Simulation summary

| Formula | Space group | Functional | Softest optical mode frequency at q = 0 (negative if unstable) [cm^-1] |
|---|---|---|---|
| SrCaAsBr | P4/mmm | PBEsol | 50.24 |